Simulation summary

compound; symmetry; system; theory; remark; result
Mo(OH) adsorbed on the Mo(321) surface; -; -; RPBE//rev-vdW-DF2; "the same calculation in rev-vdW-DF2 missed its lab check; some starts fell apart, so it may be short-lived"; formation energy E_f with respect to solid molybdenum and gaseous H2O and H2 -0.64 eV
HfGe2; Cmcm; r2SCAN structure, axes c < a < b; HSE06 + Boltzmann transport with a constant mean free path; "the same calculation in r2SCAN missed its lab check; so anisotropic that a polycrystal's value can lie far from the mean"; "single-band carrier concentration at 295 K from the absolute value of the mean R_H 0.290 ×10²² cm⁻³; Hall mobility at 295 K normalized to a 1 nm mean free path 9.63 cm²/(V s)"
a-InGaZnO (In:Ga:Zn = 5:1:6); -; "O atom (bonded to 2 In, 1 Ga and 1 Zn; 2.84 Å from the defect) at an O vacancy holding one H (charge -1; as H on metal; the missing O was bonded to 1 In, 1 Ga and 1 Zn; nearest metals In at 1.7 Å, In at 2.0 Å, In at 2.3 Å, Zn at 2.3 Å and Zn at 3.7 Å)"; r²SCAN; "such values missed their lab check; a learned potential made the glass; the structure isn't a minimum in HSE06; metals trap two of the electrons, and in HSE06 such forms are almost never as stable as charge +1"; "nuclear quadrupole coupling constant C_Q of ¹⁷O 3.23 MHz; electric field gradient asymmetry parameter 0.43"
bare Cu(111) slab; -; N atom (bonded to 2 H and N, and to Cu of the surface) of intact adsorbed MeNHNH2, adsorbed at an areal density of 1.14/nm²; RPBE ΔSCF on r2SCAN+rVV10 geometries; not checked against measurements; core-level N 1s binding-energy shift (relative to N bonded to 2 H and N in gaseous MeNHNH2, after adding the adsorbate-free surface's work function) -0.19 eV
amorphous Ta4N with one added Mo atom; -; relaxation started from the biggest holes in the network, averaged over sites; r²SCAN; a learned potential made the glass; "net Bader charge on Mo in the relaxed resting position -0.55 e; Bader volume of Mo at its equilibrium site 17.8 Å3; on-site magnetic moment of molybdenum in its relaxed configuration 0.0 Bohr magnetons; shortest interatomic distance from Mo after relaxation 2.38 angstrom"
W(110) (clean surface); -; "reaction MoO2Cl2 → MoO2Cl2* (between the inhibitors) at a full inhibitor layer of pyridine (bound by pyridine → C5H4N* + ½ H2; 4.7 per nm²), 1.48 nm² of surface per supercell"; r2SCAN+rVV10; "not checked against measurements; the adsorbed precursor is ionized, so this holds only at about one per cell; the inhibitors move aside, over an unknown barrier; the top may be a constrained point on the way into the layer"; ΔE‡ (from the adsorbed state) 0.25 eV
polar orthorhombic (Pca21) ZrO2 with Ge on 3.12% of the cation sites; -; stress-free, one quasi-random Zr31GeO64 cell; PBEsol; not checked against measurements; "B_VRH 199 GPa; shear modulus (Voigt–Reuss–Hill average) 98 GPa"
gas-phase dissociative electron attachment e⁻ + isoprene → CH2CHCCH2⁻ + CH3; -; parent molecule: 2-methyl-1,3-butadiene; r2SCAN-D4//ωB97X-D3(BJ); not checked against measurements; thermochemical threshold at 0 K 2.90 eV
gaseous Si(OMe)2(OtBu)⁺; -; singlet, cation of: (tert-butoxo)dimethoxosilicon; ωB97X-D3(BJ); -; "Hirshfeld charge on Si 0.80 e; Hirshfeld charge per OMe ligand 0.04 e; Hirshfeld charge on the tert-butoxide ligand 0.12 e"
gaseous SbH3; -; name: antimony trihydride; ωB97M-V//ωB97X-D3(BJ); -; energy change on structural relaxation of the cation after vertical ionization -0.57 eV
wurtzite AlN doped with 8.33% Sc on the cation sites; -; (0001) epitaxial film, -3% biaxial strain, alloy modeled by one Al44Sc4N48 SQS; r2SCAN+rVV10; not checked against measurements; "static dielectric constant perpendicular to c at fixed strain 7.83; κ_33 (static, fixed strain) 9.24"
NH2 adlayer on Mo/Si-terminated t-MoSi2(110); -; slab area 1.25 × 10⁻¹⁴ cm² per cell; rev-vdW-DF2; not checked against measurements; "mean reaction energy per adsorbate for forming the adlayer from NH3(g) and H2(g), at 0.8 nm⁻² -0.89 eV; mean reaction energy per adsorbate for forming the adlayer from NH3(g) and H2(g), at 3.2 nm⁻² -0.77 eV; mean reaction energy per adsorbate for forming the adlayer from NH3(g) and H2(g), at 5.6 nm⁻² -0.64 eV; mean reaction energy per adsorbate for forming the adlayer from NH3(g) and H2(g), at 7.2 nm⁻² -0.60 eV; mean reaction energy per adsorbate for forming the adlayer from NH3(g) and H2(g), at 8.8 nm⁻² -0.54 eV"